Calculated properties

Mn2Ga5 (P4/mbm) by r²SCAN+rVV10 (remark: doubtful: it includes the strain energy of another functional's geometry) -> formation energy -0.2 eV/atom